Calculated properties

Compound; Symmetry; System; Functional; Remark; Result
Zr₃Si₃N₈; R3, #146; neutral V_N (next to 3 Si), supercell size: 28 atoms; DFT (LDA); -; "total magnetic moment per cell 0.923 μB; largest local magnetic moment (spin contribution) 0.184 μB"
Ta₂WNb₃C₃N₃; P31m, #157; neutral V_Ta, supercell size: 36 atoms; DFT-PBEsol; doubtful: the average over energy may be far from the value at the Fermi level itself, and can even change the other way; density of states N(E) averaged over approximately E_F ± 0.4 eV 0.359 states/eV per atom
alpha-Bi₂SeO₅; -; Ge_Bi (3-fold site), on 1 of 8 sublattice sites; DFT (LDA); -; "total magnetic moment per cell 0.999 μB; largest local magnetic moment (spin contribution) 0.209 μB"
SnS₂; I4̄2d, #122; (110) facet, 7.6-Å-thick slab; DFT-PBE; doubtful: it includes the strain energy of another functional's geometry; γ_surf 0.6 J m⁻²
Zn2Ni2TiSiO8; Imm2; -; DFT-PBE; doubtful: it includes the strain energy of another functional's geometry; mixing energy relative to Ni₄TiSiO₈ and Zn₄TiSiO₈ in the F4̄3m structure 0.180 meV/atom
Zr4Pd2O; Fd-3m; C substituting for O, 1 in 4; DFT-PBEsol; -; ΔE_sub 3.3 eV
Bi₂Sb₄Se₆Te₃; -; free-standing 2D crystal; PBE+D3(BJ); -; calculated band gap E_g 0.7 eV
1T-PtSe2; P-3m1; sheet, 3 layers; DFT-PBEsol; doubtful; density of states N(E) averaged over approximately E_F ± 0.2 eV 0.178 states/eV per atom
ZrLi; P4/nmm, #129; (100) facet, 4.5-Å-thick slab; DFT-PBE; -; electron work function 3.3 eV
Co2FeAl; P4/mmm; (110) surface, 8.1 Å film; DFT-PBE; -; γ_surf 2.2 J m⁻²
Cr3S4-type Co₃Se₄; -; (001) facet, 5.3-Å-thick slab; DFT-PBEsol; -; net magnetic moment μ 0.1 μ_B/atom
InH₃O₃; P6₃/m, #176; -; DFT-PBEsol; -; V/N 9 Å³/atom
ordered W₀.₅Mo₀.₅Si₂; C2/m, #12; (110) facet, 11.8-Å-thick slab; AM05; -; calculated band gap E_g 0.0 eV
ordered Sr₀.₅Ca₀.₅Br₂; R3̄m, #166; (112̄0) facet, 10.4-Å-thick slab; DFT (LDA); -; calculated band gap E_g 3.9 eV
rock-salt ZnO; Fm-3m; -; DFT-PBEsol; -; frequency of the highest optical mode at Γ in the computed cell 454.5 cm^-1
D022 VAl₃; -; (100) facet, 5.7-Å-thick slab; DFT-r2SCAN; -; density of states N(E) averaged over approximately E_F ± 0.2 eV 0.556 states/eV per atom
C49 HfSi₂; Cmcm, #63; neutral Cᵢ, supercell size: 30 atoms; DFT-PBE; -; density of states N(E) averaged over approximately E_F ± 0.4 eV 0.278 states/eV per atom
KAuS; Cmcm, #63; Bi_S, on 1 of 8 sublattice sites; DFT-PBE; -; "total magnetic moment per cell 1 μB; largest local magnetic moment (spin contribution) 0.895 μB"
NbO2; C2/m; (001) surface, 18.9 Å film; DFT-r2SCAN; doubtful: it includes the strain energy of another functional's geometry; γ_surf 1.2 J m⁻²
Janus PtSSe; -; free-standing 2D crystal, 3-layer; PBE+D3(BJ); -; cleaving energy 0.7 J m⁻²
wurtzite BP; -; -; DFT-PBEsol; -; frequency of the highest optical mode at Γ in the computed cell 807.8 cm^-1
RbNaHI; P4mm; (110) surface, 6.1 Å film; PBE+D3(BJ); doubtful: it includes the strain energy of another functional's geometry; γ_surf 0.2 J m⁻²
hcp Lu; -; (0001) facet, 21.9-Å-thick slab; PET-OMat-S (machine-learned potential); -; γ_surf 0.9 J m⁻²
In₆PAs₅; Cm, #8; neutral V_As (site 2 of 5), vs. pure elements, 36 atoms/cell; DFT-r2SCAN; doubtful; E_f 2.9 eV
Al3GaN4; Cm; -; DFT-PBE; -; V/N 11 Å³/atom
rock salt ZrN; -; C_N, with 12.5% carbon; DFT-PBE; -; "unit cell dimension a 4.600 Å; average nearest-neighbor distance at the 6-coordinate dopant site 2.280 Å; ΔV_atom/V_atom 1.042 %"
YAlN2; P3m1; (11-20) surface, 5.2 Å film; PET-MAD-S 1.6+D3(BJ) (machine-learned potential); -; γ_surf 1.3 J m⁻²
NaNbO3; R3c; (11-20) surface, 8.2 Å film; PET-MAD-S 1.6 (machine-learned potential); -; γ_surf 1.1 J m⁻²
TiMoSi; Ima2, #46; -; DFT (LDA); -; density of states N(E) averaged over approximately E_F ± 0.4 eV 0.766 states/eV per atom
InAu₂BiSb₂; R3m, #160; neutral V_Sb (10-fold site), vs. pure elements, 24 atoms/cell; DFT-PBE; -; E_f 0.3 eV
alpha-NaVO₃; C2/c, #15; (001) facet, 11.2-Å-thick slab; DFT-PBE; -; "mean NN distance 1.822 Å; distance between the top and bottom atomic planes of the slab 10.01 Å; minimum interatomic distance 1.633 Å"
MnCoPdNi; Pmm2, #25; -; PET-OMat-S (machine-learned potential); -; E_form 0.0 eV/atom